crystal; symmetry; case; functional; result
intermetallic V11Ir; C2/m; -; HISS+SOC; DOS near EF (about ±0.4 eV) 0.920 states/eV per atom
LiBaP (lithium barium phosphide); P-6m2; Sr-for-Ba substitution (Sr_Ba), 1 in 8; HISS; "calculated largest spacing between adjacent energy levels near the Fermi level 1.622 eV; calculated E_LUMO − E_HOMO 1.622 eV"
K2HOBr; P2_1/m; -; DFT-r2SCAN; V/N 23 Å³ per atom
Hf2TiPd2Ni2Sb4; P1; Cu-for-Ni substitution (Cu_Ni) (site 1 of 2), 1 in 6; DFT-r2SCAN; DOS near EF (about ±0.4 eV) 0.390 states/eV per atom